Computed values

Sr2AgO2Br (R-3m)
functional: HSE06
mean electron effective mass: 0.55 electron masses

silver thiophosphate (I-42m)
functional: PBEsol
mean electron effective mass: 0.20 electron masses

InGaO<sub>3</sub> (P2/m)
functional: GAM
mean electron effective mass: 0.23 electron masses

PdPt<sub>5</sub>S<sub>12</sub> (C2/m), +1.6% strain applied along the [100] axis
functional: r2SCAN+D3(BJ)
mean electron effective mass: 0.33 electron masses

Ga6AlPSb6 (Imm2)
functional: r2SCAN
mean electron effective mass: 0.05 electron masses

Ag<sub>2</sub>MgSiS<sub>2</sub>Se<sub>2</sub> (C2)
functional: HSE06
mean electron effective mass: 0.21 electron masses

C<sub>14</sub>H<sub>4</sub>S<sub>12</sub> (P-1), biaxially strained by +2.4% in the (010) plane, cell otherwise fixed
functional: HSE06+D3(BJ)
mean electron effective mass: 2.67 electron masses

ruthenium tetroxide (C2/c), (001) plane strained biaxially by +1%
functional: r2SCAN+D3(BJ)
mean electron effective mass: 2.33 electron masses

CdGaAsSe (R3m)
functional: r2SCAN
mean electron effective mass: 0.05 electron masses

C3H3BrN2O3 (P21/m), -0.5% biaxial strain in the (100) plane
functional: r2SCAN+D3(BJ)
mean electron effective mass: 4.69 electron masses

CTe2 (Pbcn), at 1.5 GPa
functional: TASK
remark: doubtful
mean electron effective mass: 0.53 electron masses

Na<sub>2</sub>SeS (P6<sub>3</sub>mc), (10-10) plane strained biaxially by +1.6%
functional: LDA
mean electron effective mass: 0.29 electron masses

aluminum arsenate (C222<sub>1</sub>), biaxially strained by -3% in the (001) plane, cell otherwise fixed
functional: HSE06
mean electron effective mass: 0.52 electron masses

Tl2SrZn2S4 (C2/m)
functional: MVS
mean electron effective mass: 0.42 electron masses

Ge<sub>3</sub>Cl<sub>8</sub> (F-43c)
functional: r2SCAN+D3(BJ)
mean electron effective mass: 1.21 electron masses

Sr<sub>4</sub>N<sub>2</sub>HCl (R-3m)
functional: PBEsol
mean electron effective mass: 0.82 electron masses

MgRbCsH<sub>4</sub> (Cmcm)
functional: PBEsol
mean electron effective mass: 0.46 electron masses

Mg3LuSc2N3O3 (C2/m)
functional: AM05
mean electron effective mass: 0.19 electron masses

SnW2O8 (P-3m1)
functional: r2SCAN+rVV10
remark: doubtful
mean electron effective mass: 2.15 electron masses

triclinic In4TeSeS2 (P1, No. 1)
functional: rev-vdW-DF2
mean electron effective mass: 0.09 electron masses

Cs2AgRhCl6 (Fm-3m), on the lattice of Rb2AgRhCl6
functional: HSE06
mean electron effective mass: 0.43 electron masses

Ba3Hf2S7 (I4/mmm), +3.6% shear strain between [110] and [001]
functional: PBEsol
mean electron effective mass: 0.23 electron masses

Pb5CdSe6 (C2/m)
functional: PBEsol
remark: doubtful
mean electron effective mass: 0.17 electron masses

C<sub>6</sub>H<sub>16</sub>O<sub>14</sub> (P-1)
functional: rVV10
mean electron effective mass: 0.67 electron masses